First-principles data

Formula  Symmetry  Case  Method  Remark  Result
In5GaS8  I-4  -2% uniaxial strain along [110]  v2-sregTM  doubtful: the cell's symmetry or starting geometry may have kept it from a lower structure  mean density of states in a window of roughly ±0.4 eV centred on E_F 0.232 states/eV per atom
tetragonal AlGa2InP4  P-42m, no. 111  -  DFT (r2SCAN)  -  static k value 11
Cs4ZnAs2  R-3m  -  DFT (PBEsol)  -  compression modulus 13 GPa
tetragonal LiPdZr4  P4/mmm, no. 123  -  hybrid DFT (HSE06)  without LO-TO splitting  top zone-centre optical mode 371 1/cm
TeSeO6  R-3  +2.4% uniaxial strain along [0001]  r2SCAN+D3(BJ)-ATM  -  lowest Γ-point phonon frequency excluding acoustic modes (imaginary reported as negative) 227.5 1/cm; ε_∞ (isotropic average) 5.473; long-wavelength refractive index n_∞ averaged over polarisation directions 2.339
hexagonal AgAl2PtTi2  P-6m2, no. 187  -  EAM (force field)  -  compression modulus 97 GPa
monoclinic In2N4ScY  P2/m, no. 10  -1.2% biaxial strain parallel to (001)  TM  -  volume 13 Å3/atom
triclinic Al2Cd2GeN6Si  P1, no. 1  -  hybrid DFT (HSE06)  -  average distance from Ge to its 4 nearest neighbors 1.856 Å
LiGaC  F-43m  -  mTASK  -  directional harmonic mean hole mass ⟨1/m_h*⟩⁻¹ 0.253 m₀
monoclinic Ba3Mg2P4Sr  Cm, no. 8  -  DFT (LDA)  -  average electron effective mass 0.39 m₀
monoclinic Ge5SSeTe3  Cm, no. 8  -  DFT (LDA)  -  lowest Γ-point phonon frequency excluding acoustic modes (imaginary reported as negative) 44.98 1/cm
trigonal CoMn2Ni3  P3m1, no. 156  -  DFT (PBEsol)  -  compression modulus 254 GPa